Simulation summary

InAl3SbAs3 in P3m1 (-2% biaxial strain in the (0001) plane) was studied in HSE06, where its theoretical bandgap equals 1.23 eV.
Within r²SCAN+D3(BJ), Cs2PoI6 in Fm-3m is found to have a theoretical bandgap of 1.74 eV.
monoclinic C₃H₈ClNO₄ in P2₁/c, #14 (external pressure of 3 GPa) was studied in r²SCAN+D3(BJ)-ATM, where its theoretical bandgap equals 7.12 eV.
cubic CaY₂O₄ in Fd3̄m, #227 (cell parameters taken from CaLa₂O₄) was studied in r2SCAN, where its theoretical bandgap equals 3.95 eV.
Within PBEsol, rhombohedral CuAgSn₆ in R3̄, #148 is found to have a theoretical bandgap of 0.00 eV.
triclinic Cu₂CdHfSe₄ in P1, #1 was studied in evGW0@r²SCAN, where its theoretical bandgap equals 0.60 eV.
Within HSE06, tetragonal NdIrP in I4₁md, #109 is found to have a theoretical bandgap of 0.00 eV.
Zn5Ir6Al in Immm (+2% uniaxial strain along [100]) was studied in vdW-DF-cx, where its theoretical bandgap equals 0.00 eV.
CH2As4 in P1 was studied in r²SCAN+D3(BJ), where its theoretical bandgap equals 1.11 eV.
La2Pd2Tl in P4/mbm (at 3 GPa) was studied in r2SCAN, where its theoretical bandgap equals 0.00 eV.
rhombohedral In₃GaAl₃P₇ in R3m, #160 was studied in HSE06, where its theoretical bandgap equals 1.95 eV.
Within PBE0@PBE, trigonal CdZnS₂ in P3m1, #156 ((0001) in-plane biaxial strain of +2%, no out-of-plane cell relaxation) is found to have a theoretical bandgap of 3.08 eV.
Within r²SCAN+SOC, V2Ru3Ir3 in R-3m (+5.4% shear strain between [0001] and [11-20]) is found to have a theoretical bandgap of 0.00 eV.
Within HSE06, rhombohedral Ir₃Co₄ in R3m, #160 (ε_[11̄00] = -2%, uniaxial) is found to have a theoretical bandgap of 0.00 eV.
Within HSE06, hexagonal MgTa₄InC₂ in P6̄m2, #187 is found to have a theoretical bandgap of 0.00 eV.
Within HSE03+SOC, monoclinic AuSi₄P₂ in C2/m, #12 is found to have a theoretical bandgap of 0.00 eV.